DFT results

Al2SeS [P-6m2] by PBE+D3 -> volume 23.3 Å³/atom